DFT results

HSE06+D3 gives HgGa2Se3 (mercury gallium selenide) (space group C2/m) (temperature: 300, grain: 20) a lattice thermal conductivity (LTC) along the highest-LTC direction, HSE06-BTE, 300 K of 4.65 W/(m K), a Tr(κL)/3 of the isotope-pure crystal at 300 K from the phonon Boltzmann equation with HSE06 of 2.39 W/(m K), a fraction of the scattering of heat-carrying phonons arising from four-phonon (4ph) processes in an HSE06 Boltzmann transport calculation at 300 K of 17.0 %, a MFP below which phonons contribute 50% of κ_lat at 300 K (HSE06, BTE) of 37.8 nm, an a-axis lattice thermal conductivity at 300 K (BTE, HSE06) of 1.07 W/(m K) and a lattice thermal conductivity along the b axis at 300 K from the Boltzmann transport equation with HSE06 of 4.65 W/(m K).
HSE06 gives double perovskite Ba2NiMoO6 (temperature: 300) (remark: without scattering by spins) a lattice thermal conductivity (LTC) along the highest-LTC direction, HSE06-BTE, 300 K of 5.81 W/(m K), a Tr(κL)/3 of the isotope-pure crystal at 300 K from the phonon Boltzmann equation with HSE06 of 5.88 W/(m K), an a-axis lattice thermal conductivity at 300 K (BTE, HSE06) of 5.81 W/(m K), a lattice thermal conductivity along the b axis at 300 K from the Boltzmann transport equation with HSE06 of 5.81 W/(m K) and a component of the lattice thermal conductivity tensor along c at 300 K (DFT-HSE06, BTE) of 5.81 W/(m K).
HSE06 predicts that Sr6CdZr(BO3)6 (space group R-3) (temperature: 300) has a lattice thermal conductivity (LTC) along the highest-LTC direction, HSE06-BTE, 300 K of 1.19 W/(m K), a Tr(κL)/3 of the isotope-pure crystal at 300 K from the phonon Boltzmann equation with HSE06 of 1.06 W/(m K), a fraction of the scattering of heat-carrying phonons arising from four-phonon (4ph) processes in an HSE06 Boltzmann transport calculation at 300 K of 24.1 %, a MFP below which phonons contribute 50% of κ_lat at 300 K (HSE06, BTE) of 6.3 nm, an a-axis lattice thermal conductivity at 300 K (BTE, HSE06) of 0.98 W/(m K) and a lattice thermal conductivity along the b axis at 300 K from the Boltzmann transport equation with HSE06 of 0.98 W/(m K).
HSE06 gives GeSiO4 (space group P3121) (temperature: 300) a lattice thermal conductivity (LTC) along the highest-LTC direction, HSE06-BTE, 300 K of 7.48 W/(m K), a Tr(κL)/3 of the isotope-pure crystal at 300 K from the phonon Boltzmann equation with HSE06 of 5.07 W/(m K), a fraction of the scattering of heat-carrying phonons arising from four-phonon (4ph) processes in an HSE06 Boltzmann transport calculation at 300 K of 27.1 %, a MFP below which phonons contribute 50% of κ_lat at 300 K (HSE06, BTE) of 30.8 nm, an a-axis lattice thermal conductivity at 300 K (BTE, HSE06) of 3.82 W/(m K) and a lattice thermal conductivity along the b axis at 300 K from the Boltzmann transport equation with HSE06 of 3.82 W/(m K).